First-principles data

[DD-PBE0 on HSE06 geometries] β-silicon nitride, H-P pair (H_i–P_Si), charge -1, spin 1/2, about C1 symmetry, nucleus: N with 3 Si at 1.72 to 1.74 Å, 3.0 Å from the atom with the most spin (remark: this charge is never the stable one): isotropic ¹⁴N hyperfine coupling a = 4.63 MHz, axial ¹⁴N hyperfine coupling b (A∥ = a + 2b) = 1.91 MHz, quadrupole coupling eQVzz/h of ¹⁴N = -2.45 MHz, net spin on the atom (in its Voronoi cell) = 0.044 electrons